First-principles data

crystal & symmetry & system & theory & conduction band minimum below the vacuum level [eV] \\
\hline
rubidium iridium oxide Rb4IrO4 & C2/m & (010) surface, 12.9 Å film & HSE & 2.20 \\
At2Br & C2 & 2D slab, 2 layers & TASK & 4.81 \\